{"compound": "Mn2Ga2Si", "space_group": "P-3m1", "method": "vdW-DF-cx", "total magnetic moment per atom [μB per atom]": 0.8}
{"compound": "VMo2CrN4", "space_group": "P3m1, no. 156", "system": "substitutional Ta on the vanadium site, substituted fraction x = 1/4", "method": "PBEsol", "substitution energy [eV]": 0.3}
{"compound": "Pd2AuBi", "space_group": "Fm-3m, no. 225", "system": "substitutional Pb on the Bi site, substituted fraction x = 1/8", "method": "vdW-DF3-opt1", "remark": "doubtful: it includes the strain energy of another functional's geometry", "substitution energy [eV]": -0.2}
{"compound": "As2O3", "space_group": "P2_1, no. 4", "method": "MACE-MPA-0+D3(BJ) (machine-learned potential)", "E_f [eV per atom]": -1.4, "measured": "As2O3 (phase not stated): formation enthalpy = -157 kcal/mol (298 K)"}
{"compound": "Co3Ag2", "space_group": "P3m1, no. 156", "system": "substitutional Pd on the Ag site (site 3 of 4), with 25% palladium", "method": "HISS", "remark": "doubtful: the cell isn't fully relaxed", "density of electronic states g(E) within roughly 0.4 eV on either side of the Fermi level [states/eV per atom]": 0.237, "spin polarisation in the vicinity of the Fermi level [%]": -3.42, "net spin magnetization integrated over the cell [Bohr magnetons]": 13.05, "largest atomic spin magnetic moment [Bohr magnetons]": 2.375}
{"compound": "Ni2InGa2", "system": "(10-10)-oriented film, ca. 11 Å thick, in the ordered crystal's own setting, outermost Ga sites occupied by Zn", "method": "HSE06", "calculated energy band gap [eV]": 0.0}
{"compound": "Sr3SiO5", "space_group": "P4/ncc, no. 130", "system": "substitutional Ca on the Sr site (6-fold site), substituted fraction x = 1/12", "method": "PBEsol", "substitution energy [eV]": -0.2}
{"compound": "rutile VO2", "system": "substitutional Mo on the vanadium site, substituted fraction x = 1/8", "method": "LDA", "density of electronic states g(E) within roughly 0.4 eV on either side of the Fermi level [states/eV per atom]": 0.665, "spin polarisation in the vicinity of the Fermi level [%]": 35.59, "net spin magnetization integrated over the cell [Bohr magnetons]": 7.679, "largest atomic spin magnetic moment [Bohr magnetons]": 1.099}